First-principles data

formula, case, functional, remark, result
HCOO adsorbed on Ru(10-15), -, rev-vdW-DF2, -, net Bader charge on the adsorbate -0.59 e; work function change on adsorption (one adsorbate per 1.35 nm²) -0.15 eV; highest harmonic wavenumber of the adsorbate 2970 cm-1
SiMe3(NMe2) adsorbed on amorphous SiO2 with 4.1 Si-CH3 per nm², "intact molecule, surface coverage 0.69 nm^-2", r2SCAN+rVV10, "one small patch, and a learned potential made the glass", net Bader charge on the adsorbate 0.02 e; vacuum level shift on adsorption 0.04 eV
Mo(NH2)(HF)* on the Mo/N-terminated β-Mo2N(001) surface, -, rev-vdW-DF2, "some starts fell apart, so it may be short-lived", net Bader charge on the adsorbate -0.05 e; work function change on adsorption (one adsorbate per 1.08 nm²) -0.25 eV; highest harmonic wavenumber of the adsorbate 3399 cm-1
NiCp adsorbed on Al/Ni-terminated NiAl(110) precovered with 3.7 I per nm², 1.64 nm² surface supercell, rev-vdW-DF2, -, net Bader charge on the adsorbate -0.55 e; work function change on adsorption -0.06 eV; highest harmonic wavenumber of the adsorbate 3146 cm-1
H atom adsorbed on Mo(110) at a CH2CHCH2 precoverage of 2.7 nm⁻², 1.12 nm² surface supercell, rev-vdW-DF2, -, net Bader charge on the adsorbate -0.47 e; work function change on adsorption -0.01 eV; highest harmonic wavenumber of the adsorbate 1120 cm-1
"Ti(NMe2)4 adsorbed on Si(100)-(2×1), with one H on each dimer atom", "intact molecule, surface coverage 0.85 nm^-2", r2SCAN+rVV10, -, net Bader charge on the adsorbate 0.01 e; vacuum level shift on adsorption -0.23 eV
atomic N adsorbed on W(110), -, rev-vdW-DF2, -, net Bader charge on the adsorbate -1.29 e; work function change on adsorption (one adsorbate per 1.14 nm²) 0.06 eV; highest harmonic wavenumber of the adsorbate 566 cm-1
N atom adsorbed on Rh(111) at a NH precoverage of 4.0 nm⁻², 1.01 nm² surface supercell, rev-vdW-DF2, -, net Bader charge on the adsorbate -0.69 e; work function change on adsorption 0.06 eV; highest harmonic wavenumber of the adsorbate 541 cm-1
"tBuOH adsorbed on bare NiSi(010), in the setting Pnma, whose b is the shortest axis", "intact molecule, surface coverage 0.89 nm^-2", r2SCAN+rVV10, "the thin slab distorts; the surface is metastable, as it has a lower form", net Bader charge on the adsorbate -0.15 e; work function change on adsorption -1.13 eV
"BCl3 adsorbed on aminated monoclinic HfO2(001), with 3.8 bridging NH2 and 3.8 bridging OH per nm²", "intact molecule, surface coverage 0.95 nm^-2", r2SCAN+rVV10, "the surface is metastable, as it has a lower form", net Bader charge on the adsorbate 0.03 e; vacuum level shift on adsorption 1.15 eV
Al(CH3CH(CH2)CH3)(CH3) adsorbed at the (110) face of Al3Ta with Al termination, -, rev-vdW-DF2, -, net Bader charge on the adsorbate -0.34 e; work function change on adsorption (one adsorbate per 1.4 nm²) -0.32 eV; highest harmonic wavenumber of the adsorbate 3002 cm-1
pyrrole adsorbed on bare α-MoO3(010), "coverage 0.77 per nm², intact", r2SCAN+rVV10, "the gap nearly closes, so it's sensitive to the cell and method", net Bader charge on the adsorbate 0.34 e; vacuum level shift on adsorption -0.79 eV; magnitude of the adsorbate's Hirshfeld spin moment 0.32 μB
"H2S adsorbed on fluorinated anatase TiO2(001), with 4.7 terminal F per nm²", "intact molecule, surface coverage 0.78 nm^-2", r2SCAN+rVV10, the real surface's reconstruction is left out, net Bader charge on the adsorbate 0.14 e; vacuum level shift on adsorption -0.54 eV
CHNC(CH3)NC on the (111) surface of nickel, -, rev-vdW-DF2, -, net Bader charge on the adsorbate -0.74 e; work function change on adsorption (one adsorbate per 0.85 nm²) -0.89 eV; highest harmonic wavenumber of the adsorbate 3064 cm-1
"iPrOH adsorbed on AlN(0001), with NH2 on three in four of the top Al atoms and NH3 on the rest", "coverage 1.00 per nm², intact", r2SCAN+rVV10, the slab has an unscreened polarization field, net Bader charge on the adsorbate -0.05 e; vacuum level shift on adsorption 0.19 eV
"AlCl3 on clean Si0.5Ge0.5(100), p(2×2) reconstruction with asymmetric (buckled) dimers", "intact molecule, surface coverage 0.82 nm^-2", r2SCAN+rVV10, one random arrangement of the alloy, net Bader charge on the adsorbate -0.13 e; vacuum level shift on adsorption 0.53 eV
adsorbed Ir atom on O-covered Ir(211) (O coverage 11.0 nm⁻²), 1.09 nm² surface supercell, rev-vdW-DF2, "the layer rearranges into a higher form than its reference, and a lower one may exist; an adsorbed state may be short-lived; the search may have missed a lower arrangement of the layer", net Bader charge on the adsorbate 0.79 e; work function change on adsorption 0.52 eV; highest harmonic wavenumber of the adsorbate 216 cm-1
"ZrBr4/Cu(111), clean surface", "intact molecule, surface coverage 1.14 nm^-2", r2SCAN+rVV10, -, net Bader charge on the adsorbate -0.32 e; work function change on adsorption -0.18 eV
adsorbed SiClN(CH3)2 on Si/Ti-terminated Ti5Si3(0001), -, rev-vdW-DF2, "the program warned about an electronic state; some starts fell apart, so it may be short-lived", net Bader charge on the adsorbate -0.90 e; work function change on adsorption (one adsorbate per 1.44 nm²) -0.23 eV; highest harmonic wavenumber of the adsorbate 3044 cm-1
Ta(HN(CH3)2)(N(CH3)2)3N adsorbed on N-terminated ε-TaN(10-11), -, rev-vdW-DF2, -, net Bader charge on the adsorbate -0.84 e; work function change on adsorption (one adsorbate per 1.96 nm²) -0.75 eV; highest harmonic wavenumber of the adsorbate 3158 cm-1
"Zr(NMe2)4 adsorbed on bare Ge(100), with buckled dimers (p(2×2))", "intact molecule, surface coverage 0.78 nm^-2", r2SCAN+rVV10, -, net Bader charge on the adsorbate 0.14 e; vacuum level shift on adsorption -1.33 eV
PH2* on Si-terminated t-MoSi2(112), -, rev-vdW-DF2, -, net Bader charge on the adsorbate -0.41 e; work function change on adsorption (one adsorbate per 1.24 nm²) 0.05 eV; highest harmonic wavenumber of the adsorbate 2292 cm-1
SiH3 adsorbed on Si-terminated CoSi2(111) precovered with 16.1 Si per nm², 1.12 nm² cell, rev-vdW-DF2, -, net Bader charge on the adsorbate 0.15 e; work function change on adsorption -0.21 eV; highest harmonic wavenumber of the adsorbate 2161 cm-1
Al(acac) adsorbed on Al/Co-terminated CoAl(110), acac: acetylacetonate, rev-vdW-DF2, -, net Bader charge on the adsorbate 0.94 e; work function change on adsorption (one adsorbate per 0.91 nm²) -1.58 eV; highest harmonic wavenumber of the adsorbate 3119 cm-1